1. amorphous SiO2 surface with 4.1 OH groups per nm², band of the Si-O stretch of OH bonded to Si (the 2nd highest in wavenumber of 3 such; 2 modes per cell) at the reacting site before the step O-H* + O-SiMe2(NMe2)* → (O)2SiMe2* + HNMe2 (earlier: SiMe2(NMe2)2 binds at O-H and loses NMe2 as HNMe2), lateral cell size 1.5 nm²: rev-vdW-DF2 (remark: such values missed their lab check in r2SCAN+rVV10; one small patch, and a learned potential made the glass) harmonic wavenumber (intensity-weighted mean) 968 cm-1
2. hydroxylated hexagonal La2O3(0001) (10.0 OH/nm²), Zr atom (in C7H11NZr; bonded to N and 5 C, and to 3 O of the surface) of the adsorbed product of the step O-H* + O-Zr(C5H5)(NMe2)2* → (O)2Zr(C5H5)(NMe2)* + HNMe2 (earlier: ZrCp(NMe2)3 binds at O-H and loses NMe2 as HNMe2), surface coverage 0.83 nm⁻²: r2SCAN+rVV10 (remark: one of several forms of this termination; the surface is metastable, as it has a lower form; the product may have lower forms) bond length Zr-N 2.26 Å, shortest bond length Zr-C 2.64 Å, longest bond length Zr-C 2.66 Å, shortest bond length Zr-O (to the surface) 1.94 Å, longest bond length Zr-O (to the surface) 2.25 Å, height above the adsorbate-free surface's top heavy atom 1.1 Å
3. bare W(110), reaction NMe2* → MeN=CH2* + H* (ligand's decomposition on a metal; following HNMe2 → NMe2* + H), 1.13 nm² cell: rev-vdW-DF2//r2SCAN+rVV10 (remark: not checked against measurements) reaction energy -0.81 eV, reaction energy (to the product, at the best site found) -0.91 eV
4. Au (Fm-3m, no. 225), lanthanum on a gold site at a coherent twin boundary (CTB) on (111): r2SCAN (VASP) (remark: this method missed its lab check) change in the fault energy per 1% of sites (estimated for a dilute random solution) -1.1 mJ/m²
5. O at an interstitial site in amorphous In-Ga oxide (In:Ga = 1:5 at. ratio), where, in charge state 0, a peroxide bond joins an O with 2.00 and 2.09 Å bonds to Ga and an O with 1.87 and 1.99 Å bonds to Ga, E_F at the conduction band bottom, referenced to half the energy of O2: DD-PBE0 (remark: a learned potential made the glass; not checked against measurements, and a related check on crystals missed; one site in one model) formation energy (charge -2) -2.59 eV
6. SiH2I(ads) on (Ni,Si)-terminated NiSi(111) with preadsorbed Ni (7.8 nm⁻²), simulation cell of 1.16 nm² in the surface plane: optB88-vdW//rev-vdW-DF2 (remark: the same calculation in rev-vdW-DF2 missed its lab check on clean surfaces; a bond is so stretched that an adsorbate may be little more than its pieces) formation energy (against SiH4(g), HI(g) and H2(g)) -3.17 eV, change in adsorption energy from the clean surface (positive if weaker) -1.29 eV
7. surface reaction CH3CO_ads → CH3C_ads + O_ads on single-crystal Ir(100): harmonic transition-state theory on optB88-vdW//rev-vdW-DF2 (remark: the same calculation in rev-vdW-DF2 missed its lab check on barriers) log10 of the forward rate constant in s⁻¹ (200 °C) 7.7, log10 of the forward rate constant in s⁻¹ (300 °C) 8.7, log10 of the forward rate constant in s⁻¹ (400 °C) 9.4, log10 of the backward rate constant in s⁻¹ (300 °C, per site at unit coverages) 6.8
8. monoclinic ZrO2, vacancy-magnesium pair (V_O–Mg_Zr), charge state -2, at the O site coordinated by 4 Zr at 2.15–2.27 Å: r2SCAN meta-GGA (remark: such values missed their lab check, which had only other elements) initial-state Zr 3d binding-energy shift from the perfect crystal (mean over 2 atoms 2.7 Å from the defect's centre) -0.88 eV, initial-state Zr 3d binding-energy shift from the perfect crystal (one atom 3.0 Å from the defect's centre) -0.66 eV, initial-state Zr 3d binding-energy shift from the perfect crystal (one atom 3.3 Å from the defect's centre) -0.50 eV